| Compound | Space group | System | Functional | Remark | Result |
|---|---|---|---|---|---|
| Mo2Hf2C3 | C2/m, monoclinic | (110) slab, slab thickness = 9.0 Å | vdW-DF3-opt2 | doubtful: it includes the strain energy of another functional's geometry | E_surf 3.14 J/m^2 |
| Ag3CsSe2 | C2/m, monoclinic | - | hybrid DFT (HSE06) | - | theoretical band-gap energy 0.99 eV |
| Tl2HSBr | - | (100) slab, ~12 Å thick, indexed on the ordered crystal's axes | DFT (r2SCAN) | - | electron affinity 2.77 eV |
| WMoO6 | P4mm, tetragonal | - | TPSS | doubtful: the gap is so narrow that the bands may be inverted | conduction-band effective mass 0.23 m0 |
| Ru3OsTi2Si2 | Pn-3m, cubic | - | DFT-PBEsol | - | ΔE_f -0.85 eV/atom |
| In5NAs3Sb | R3m, rhombohedral | - | PET-OMAD-S (machine-learned potential) | - | ΔE_f 0.03 eV/atom |
| GaNiPtSc | P63mc, hexagonal | - | MACE-MPA-0 (machine-learned potential) | - | stiffness matrix element C44 47.69 GPa; Poisson's ratio (Hill) 0.332; longitudinal sound velocity v_l (polycrystalline) 4.474 km/s; aggregate shear-wave velocity V_S 2.245 km/s; θ_D from the mean sound velocity 296.8 K |
| Au3V | P4/nmm, tetragonal | - | DFT-PBEsol | - | cell volume per atom 16.1 Å^3/atom |
| Cd2SSe | P-1, triclinic | neutral Cd monovacancy (V_Cd) (next to 2 S and 4 Se), relative to the pure elements, supercell of 36 atoms | hybrid DFT (HSE06) | doubtful: it includes the strain energy of another functional's geometry | formation energy 3.09 eV |
| Hg2Cd3STe4 | P1, triclinic | (010) slab, slab thickness = 9.0 Å | DFT (r2SCAN) | - | theoretical band-gap energy 1.44 eV |
| GaNi4Ta | C2/m, monoclinic | (100) slab, slab thickness = 8.5 Å | DFT (r2SCAN) | - | work function φ 4.75 eV |
| MoTaTi2S8 | Imm2, orthorhombic | neutral Ta on the Ti site (Ta_Ti), relative to the pure elements, supercell of 24 atoms | HSE06+D3(BJ) | doubtful: it includes the strain energy of another functional's geometry | formation energy 0.76 eV |
| Mn2Ga5 | P4/mbm | (100) surface, 4.3 Å film | BEEF-vdW | doubtful | DOS spin polarization near E_F -22.38 % |
| AlV8Ge2 | C2/m, monoclinic | (001) slab, slab thickness = 11.2 Å | r²SCAN+D3(BJ)-ATM | doubtful: the cells may be in different spin or electronic states, so their differences needn't come from the stated change | average DOS within approximately ±0.2 eV of the Fermi level 0.635 states/eV per atom |
| Ca2NH | Fd-3m, cubic | - | DFT (r2SCAN) | - | Voigt–Reuss–Hill shear modulus 43.35 GPa; Hill Young's modulus E_H 104.4 GPa; stiffness matrix element C11 105.0 GPa; stiffness matrix element C12 35.68 GPa; stiffness matrix element C44 50.34 GPa; Poisson's ratio (Hill) 0.204 |
| HfPd3Co3Ge4 | Pm, monoclinic | - | rMS-RPBEl | doubtful: it includes the strain energy of another functional's geometry | E_mix (ref. Co6HfGe4 and Pd6HfGe4, both P-6m2) 50.42 meV per atom |